CaY₂Sb₂ (space group P4/mbm); r2SCAN+rVV10; average volume per atom 28.5 Å3/atom
La₂MnO₆ (space group C2/c); r2SCAN+U; average Bader charge of La 2.19 e; average Bader charge of Mn 2.02 e; average Bader charge of O -1.07 e
CaCuN (space group P42/mmc); DFT (r2SCAN); r2SCAN-calculated gap in the absence of spin-orbit effects 0.48 eV
PbZr3O4F6 (space group Fm-3m); DFT (r2SCAN); lead electric field gradient (V_zz) 0.00 ×10²¹ V/m²; zirconium electric field gradient (V_zz) 4.61 ×10²¹ V/m²; η_Q(Zr) 0.00; magnitude of C_Q(Zr) 19.6 MHz; maximum zirconium nuclear quadrupole resonance (NQR) frequency 5.89 MHz; oxygen electric field gradient (V_zz) 1.09 ×10²¹ V/m²